Q: What does HSE06-D3(BJ)//r2SCAN+rVV10 give for the etch step COF2(g) → COF (on 1 Al and 1 O) + F (on 1 Al), with the surface's O-Al parted (COF2 breaking its C-F bond) on clean a-Al2O3 surface (computational cell spanning 1.11 nm² in the surface plane) (remark: one patch of a glass that a learned potential made; the saddle covers only a later part of the step)?
A: The computed gap of the thin slab with its surface states (at the transition state) is 5.49 eV.

Task: estimate the HSE06-D3(BJ)//r2SCAN+rVV10 result for the reaction Si-H* + Zr(NEtMe)4 → Si-Zr(NEtMe)3* + HNEtMe (ligand exchange on a hydrogen-ended surface) on Si(100)-(2×1) with a monolayer of hydrogen (one H on every dimerized Si) (calculated in a cell of 1.18 square nanometers) (remark: its k-points omit Γ, so the gap may be too wide).
Answer: computed gap of the thin slab with its surface states (before the step) 2.12 eV, highest occupied level of the slab (before the step, relative to vacuum) -5.50 eV, lowest unoccupied level of the slab (before the step, relative to vacuum) -3.38 eV, computed gap of the thin slab with its surface states (after the step, with any gaseous product gone) 2.11 eV, highest occupied level of the slab (after the step, with any gaseous product gone, relative to vacuum) -4.61 eV and lowest unoccupied level of the slab (after the step, with any gaseous product gone, relative to vacuum) -2.50 eV

Task: estimate the HSE06-D3(BJ)//r2SCAN+rVV10 result for the reaction O-SiH3* + MeNH2 → O-SiH2(NHMe)* + H2 (co-reactant's ligand exchange; following O-H* + SiH3(NiPr2) → O-SiH3* + HNiPr2; the grafted Si is bonded to one O of the surface) on low-cristobalite SiO2(101) carrying 4.9 single (Q³) SiOH groups per 100 Å² (calculated in a cell of 1.63 square nanometers).
Answer: computed gap of the thin slab with its surface states (before the step) 7.51 eV, highest occupied level of the slab (before the step, relative to vacuum) -8.86 eV, lowest unoccupied level of the slab (before the step, relative to vacuum) -1.35 eV, computed gap of the thin slab with its surface states (at the transition state) 5.82 eV, computed gap of the thin slab with its surface states (after the step, with any gaseous product gone) 6.22 eV and highest occupied level of the slab (after the step, with any gaseous product gone, relative to vacuum) -7.33 eV

Task: estimate the HSE06-D3(BJ)//r2SCAN+rVV10 result for the reaction O-H* + SiH2Me2 → O-SiHMe2* + H2 (first ligand exchange) on hydroxylated m-HfO2(-111) slab carrying 2.3 terminal OH and 2.3 bridging OH groups per square nanometre (calculated in a cell of 1.31 square nanometers).
Answer: computed gap of the thin slab with its surface states (before the step) 5.93 eV, highest occupied level of the slab (before the step, relative to vacuum) -7.75 eV and lowest unoccupied level of the slab (before the step, relative to vacuum) -1.82 eV

Task: estimate the HSE06-D3(BJ)//r2SCAN+rVV10 result for the etch step (*Ge)2(*GeH)GeH + N2O(g) → (*Ge)2GeH-O-*GeH + N2(g) (N2O inserting O into the Ge-Ge dimer bond) on Ge(100)(2×1) with two H atoms per dimer (one on each Ge) (computational cell spanning 1.28 nm² in the surface plane) (remark: its k-points omit Γ, so the gap may be too wide).
Answer: computed gap of the thin slab with its surface states (before the step) 1.74 eV, highest occupied level of the slab (before the step, relative to vacuum) -5.11 eV, lowest unoccupied level of the slab (before the step, relative to vacuum) -3.37 eV, computed gap of the thin slab with its surface states (at the transition state) 1.64 eV, computed gap of the thin slab with its surface states (after the step, with any gaseous product gone) 1.83 eV and highest occupied level of the slab (after the step, with any gaseous product gone, relative to vacuum) -5.23 eV

Task: estimate the HSE06-D3(BJ)//r2SCAN+rVV10 result for the etch step *Ga + *NH + HF(g) + H2O(g) → *Ga-F + *NH-H + H2O(g) (HF splitting its H-F bond over Ga and NH, with H2O as the proton's relay) on GaN(10-10), with one F on each top Ga and one H on each top N (0.99 nm² cell).
Answer: computed gap of the thin slab with its surface states (before the step) 3.85 eV, highest occupied level of the slab (before the step, relative to vacuum) -8.71 eV and lowest unoccupied level of the slab (before the step, relative to vacuum) -4.86 eV

Q: What does HSE06-D3(BJ)//r2SCAN+rVV10 give for the reaction GeH4(g) → GeH3* + H* (dissociative adsorption; GeH3 goes to the In atom and H to the P atom) at the two atoms of one dimer (bare In and bare P) on clean InP(001)-2×4 with mixed dimers (2.77 nm² cell) (remark: its k-points omit Γ, so the gap may be too wide)?
A: The computed gap of the thin slab with its surface states (before the step) is 1.69 eV, the highest occupied level of the slab (before the step, relative to vacuum) is -4.77 eV, the lowest unoccupied level of the slab (before the step, relative to vacuum) is -3.08 eV, the computed gap of the thin slab with its surface states (at the transition state) is 1.71 eV and the computed gap of the thin slab with its surface states (with the products adsorbed) is 1.68 eV.

Task: estimate the r2SCAN+rVV10 result for the etch step *Ge + *OH + HCl(g) → *Ge-Cl + H2O(g) (HCl turning OH into H2O; once the site has reacted with 1 HCl) on pristine rutile GeO2(110) (computational cell spanning 1.07 nm² in the surface plane) (remark: sensitive to the slab's thickness).
Answer: computed gap of the thin slab with its surface states (before the step) 2.31 eV, computed gap of the thin slab with its surface states (at the transition state) 2.34 eV and computed gap of the thin slab with its surface states (after the step, with any gaseous product gone) 2.18 eV

Q: What does r2SCAN+rVV10 give for the etch step (*N)2(*NH)Si(OCH3) + HCl(g) → (*N)2SiCl(OCH3)···*NH2 (HCl adding across the Si-N back bond (to *NH)) on β-Si3N4(0001) surface with 6.0 NH2 groups and 6.0 NH groups per nm² (computational cell spanning 1.50 nm² in the surface plane)?
A: The computed gap of the thin slab with its surface states (before the step) is 3.76 eV.

Q: What does r2SCAN+rVV10 give for the etch step HCl(g) → Cl (on 2 La) + H (on 1 O), with the surface's La-O formed (HCl splitting its H-Cl bond, starting over La and O) on bare hexagonal La2O3(0001) (1.20 nm² cell)?
A: The computed gap of the thin slab with its surface states (before the step) is 4.46 eV and the computed gap of the thin slab with its surface states (with the products adsorbed) is 4.27 eV.

Task: estimate the HSE06-D3(BJ)//r2SCAN+rVV10 result for the etch step (*Ge)(*GeH)(*Si)Si(OH) + HF(g) + H2O(g) → (*Ge)(*Si)SiF(OH) + *GeH2 + H2O(g) (HF breaking the Si-Ge dimer bond, with H2O as the proton's relay) on (100)-oriented Si0.5Ge0.5 with every surface dimer passivated as Si–OH and Ge–H, on alternate sides of the dimer row (attack on the 2.46 Å bond of Si, initial distances to O, Si, Ge and Ge of 1.66, 2.36, 2.40 and 2.46 Å respectively, 1.22 nm² slab cell) (remark: its k-points omit Γ, so the gap may be too wide; one random arrangement of the alloy).
Answer: computed gap of the thin slab with its surface states (before the step) 1.89 eV, highest occupied level of the slab (before the step, relative to vacuum) -4.99 eV, lowest unoccupied level of the slab (before the step, relative to vacuum) -3.10 eV, computed gap of the thin slab with its surface states (after the step, with any gaseous product gone) 1.96 eV, highest occupied level of the slab (after the step, with any gaseous product gone, relative to vacuum) -5.09 eV and lowest unoccupied level of the slab (after the step, with any gaseous product gone, relative to vacuum) -3.12 eV

Q: What does HSE06-D3(BJ)//r2SCAN+rVV10 give for the reaction ZnEt2 → ZnEt* + Et* (dissociative adsorption) on bare monoclinic ZrO2(-111) (1.33 nm² cell)?
A: The computed gap of the thin slab with its surface states (before the step) is 5.25 eV, the highest occupied level of the slab (before the step, relative to vacuum) is -7.57 eV, the lowest unoccupied level of the slab (before the step, relative to vacuum) is -2.32 eV and the computed gap of the thin slab with its surface states (with the products adsorbed) is 3.54 eV.

Task: estimate the HSE06-D3(BJ)//r2SCAN+rVV10 result for the reaction O-H* + SiH3(NiPr2) → O-SiH3* + HNiPr2 (first ligand exchange) on hydroxylated β-Ga2O3(010), with 5.8 terminal OH and 5.8 bridging OH per nm² (calculated in a cell of 1.37 square nanometers) (remark: other bonds change too).
Answer: computed gap of the thin slab with its surface states (after the step, with any gaseous product gone) 4.60 eV, highest occupied level of the slab (after the step, with any gaseous product gone, relative to vacuum) -7.82 eV and lowest unoccupied level of the slab (after the step, with any gaseous product gone, relative to vacuum) -3.22 eV